DFT results

Q: What does HSE give for a Co substitutional on Pd (4-fold site) in Pd2 Si1 (#157) (1 out of 18)?
A: The density of states within about 0.4 eV of the Fermi level is 0.217 states/eV per atom.

Q: What does r²SCAN+SOC give for a Na substitutional on Sr in Hg1 Sn1 Sr1 (#36) (1 out of 8)?
A: The density of states within about 0.4 eV of the Fermi level is 0.172 states/eV per atom.

Task: estimate the v2-sregTM result for the (10-10) surface of Rh2Pt7 (P-31m) (16.5 Å film).
Answer: work function 5.06 eV

Q: What does HSE give for a film with its surfaces parallel to the (001) planes of I2 In1 (thickness ≈ 11 Å)?
A: The calculated smallest direct gap is 2.529 eV.

Q: What does optPBE-vdW give for a (10$\bar{1}$1)-oriented Sn1 Te2 surface (#164) (9.3 Å slab)?
A: The work function is 4.98 eV.

Q: What does GGA-PBEsol give for Li substituting for Cu in Sr2Cu2Zn (C2/m) (1 in 14)?
A: The substitution energy is 0.15 eV.

Q: What does HSE give for double perovskite Ca$_2$CoTeO$_6$?
A: The shortest distance between two atoms is 1.919 Å.

Task: estimate the vdW-DF result for an ultrathin sheet of Hf3 Se1 Te7 Zr1 (#8) (1-layer).
Answer: calculated band gap 0.00 eV